CrNi [#123]; r²SCAN; permittivity at 633 nm (ε1) 16; permittivity at 633 nm (ε2) 34
Na₂UF₆ [#147]; r2SCAN+U; distance to the next conduction band of its spin 0.00 eV; hole density of states mass 40 m_e; effective density of valence states at 300 K 6.2e+21 per cm³; distance to the next valence band of its spin 0.06 eV
Ca₂MnPd₄As₃ [#115]; r²SCAN; quadrupole coupling size (Mn) 8.51 MHz; highest NQR line (Mn) 2.55 MHz
Ca3Ni6Zn2 [Im-3m]; r²SCAN; absorption of a small sphere in water (400 to 700 nm) 17 μm²/μm³; absorption of a small sphere in water (700 to 1350 nm) 5.2 μm²/μm³